Computed values

| compound | symmetry | case | functional | calculated band gap [eV] |
|---|---|---|---|---|
| rhombohedral LiGaMn₂O₆ | R3 | spin-polarized, FM | HSE | 2.25 |